Ti6PtSn [Pm-3], Au substituting for Pt, 1 in 4
functional: DFT-r2SCAN
density of states within about 0.4 eV of the Fermi level: 1.045 states/eV per atom

Nb5V2CN6 [P3m1], P substituting for N (site 2 of 6), 16.7% P
functional: DFT-HSE06
density of states within about 0.4 eV of the Fermi level: 0.211 states/eV per atom

SrMgAlSn₂ [I-4m2], Sn-site Ga, 1 in 10
functional: DFT-r2SCAN
density of states within about 0.4 eV of the Fermi level: 0.371 states/eV per atom

In4NP2As [Pmm2]
functional: BLYP
density of states within about 0.4 eV of the Fermi level: 0.041 states/eV per atom

Ca₃Au₈Si₃ [P-1], neutral missing Si atom (5-fold site), 28-atom cell
functional: DFT-HSE06
density of states within about 0.4 eV of the Fermi level: 0.282 states/eV per atom

Te₃As₄ [R-3m], neutral missing As atom (6-fold site), 49-atom cell
functional: r²SCAN+D3(BJ)
remark: doubtful
density of states within about 0.4 eV of the Fermi level: 0.271 states/eV per atom

WSiC2 [R3m]
functional: rVV10
density of states within about 0.4 eV of the Fermi level: 0.368 states/eV per atom

Hf₃Sn₂Se₅Te₅ [P1], neutral missing Te atom (site 3 of 5), 30-atom cell
functional: r²SCAN+D3(BJ)
density of states within about 0.4 eV of the Fermi level: 0.220 states/eV per atom

SrCaIrPtSn₄ [Amm2]
functional: r²SCAN+SOC
density of states within about 0.4 eV of the Fermi level: 0.358 states/eV per atom

B1 NbC, C-site P, 1 in 16
functional: DFT-r2SCAN
density of states within about 0.4 eV of the Fermi level: 0.327 states/eV per atom

TaSiC₂ [R3m], neutral missing C atom (site 6 of 8), 48-atom cell
functional: DFT-r2SCAN
density of states within about 0.4 eV of the Fermi level: 0.255 states/eV per atom

MnCr2GeTe6 [R3]
functional: DFT-PBEsol
density of states within about 0.4 eV of the Fermi level: 0.494 states/eV per atom
spin polarisation near the Fermi level: 20.29 %
largest spin moment on one atom: 3.407 μB

CeNi4B [P6/mmm], neutral B vacancy, 36-atom cell
functional: r²SCAN+rVV10
density of states within about 0.4 eV of the Fermi level: 1.165 states/eV per atom

Ir₂Cu₃Al₅ [C2/m], neutral missing Al atom (next to 5 Al, 4 Cu and 2 Ir), 30-atom cell
functional: DFT (LDA)
density of states within about 0.4 eV of the Fermi level: 0.346 states/eV per atom

WMo₈Pt₃ [P2/m]
functional: DFT-HSE06
density of states within about 0.4 eV of the Fermi level: 0.657 states/eV per atom

Ta₂BSe₂, Se-site P in a sheet, 1 in 14
functional: DFT-HSE06
density of states within about 0.4 eV of the Fermi level: 0.263 states/eV per atom

Y2RhPd [I4/mmm]
functional: r²SCAN+D3(BJ)
density of states within about 0.4 eV of the Fermi level: 0.498 states/eV per atom

pyrochlore Y₂V₂O₇
functional: r²SCAN+D3(BJ)
density of states within about 0.4 eV of the Fermi level: 0.230 states/eV per atom
spin polarisation near the Fermi level: 99.96 %
largest spin moment on one atom: 0.895 μB

ScZr₃Zn₈ [P3m1]
functional: DFT (LDA)
density of states within about 0.4 eV of the Fermi level: 0.946 states/eV per atom

Ta₄N₅ [I4/m], N-site P (4-fold site), 1 in 20
functional: DFT-PBEsol
density of states within about 0.4 eV of the Fermi level: 0.239 states/eV per atom

HfTi₅N₆ [P4/mmm], N-site S (site 3 of 4), 1 in 24
functional: r²SCAN+rVV10
density of states within about 0.4 eV of the Fermi level: 0.402 states/eV per atom

Si₄C [C2/m], neutral missing C atom, 30-atom cell
functional: WC
density of states within about 0.4 eV of the Fermi level: 0.182 states/eV per atom

Ge₆SiC [R3m], neutral missing Si atom, 32-atom cell
functional: GFN1-xTB (tight binding)
density of states within about 0.4 eV of the Fermi level: 0.284 states/eV per atom

Ti₂FePt [P4/mmm]
functional: SCAN+rVV10
density of states within about 0.4 eV of the Fermi level: 0.788 states/eV per atom